Simulation summary

1. SnCuO2 in No. 12: HSE06+D3(BJ) calculated Eg 1.98 eV
2. Ba3ZrTi2O9 in Pmm2, +3% biaxial strain in the (010) plane: GLLB-SC calculated Eg 4.22 eV
3. CO2 in Pbcn, at 0.5 GPa: SCAN0 calculated Eg 9.43 eV
4. AlInS2Se in No. 36, (010) biaxial strain, ε∥ = +3%, ε⊥ = 0: HSE06+D3 calculated Eg 2.32 eV
5. AlPtLaO6 in No. 149, -3% equibiaxial strain in (10-10): WC calculated Eg 0.00 eV
6. Sc2Sr3O6 in No. 139: GW (G₀W₀@r²SCAN) calculated Eg 4.07 eV
7. Ru2NiPdSi2 in P4/mmm: PBEsol calculated Eg 0.00 eV
8. VSrSbO6 in No. 1: r²SCAN0 calculated Eg 4.29 eV
9. Zn3Mg2Te2O3 in No. 1: HSE06 calculated Eg 1.46 eV
10. ZrSc4Se in No. 15: LDA calculated Eg 0.00 eV
11. Sc2SnTeSe4 in P1: GW (G₀W₀@HSE06) calculated Eg 1.97 eV
12. Pt5Ag in P4/mmm, +0.8% biaxial strain in the (100) plane: HLE17 calculated Eg 0.00 eV
13. Al3Co4Ge in No. 47: PBEsol+DMFT calculated Eg 0.00 eV
14. HgRbCsTe in No. 215: DD-r²SCANH calculated Eg 3.00 eV
15. HfPt3Se6Te2 in P3m1: HSE06+D3(BJ) calculated Eg 0.00 eV
16. Au2AsPO8 in P-4: MN12-SX calculated Eg 3.95 eV
17. LaRhGa4Si2 in P4/mmm, on the lattice of LaRhAl4Si2: r2SCAN calculated Eg 0.00 eV
18. Ce5P4S in No. 71: HSE06 calculated Eg 0.00 eV
19. La2STeH2 in No. 164: HSE06 calculated Eg 2.52 eV
20. HfRuGa2 in Cmcm: HSE06 calculated Eg 0.00 eV
21. SnCuNiPd in No. 47, sheared by +3.6% between the [001] and [010] axes: HSE06 calculated Eg 0.00 eV
22. Sc4TeS2 in Cmcm, +1.5% biaxial strain in the (010) plane, other dimensions held: r2SCAN calculated Eg 0.00 eV
23. RuLaBa2O6 in No. 148, +3% uniaxial deformation along [0001]: PBE0 calculated Eg 3.09 eV
24. Rh4Ta4As3P in No. 6: HSE06 calculated Eg 0.00 eV